{"compound": "SiO2", "space_group": "P6_222, hexagonal", "method": "rigid-ion Morse (force field)", "relative energy E_rel (reference: C2221 structure) [meV atom⁻¹]": -51.26}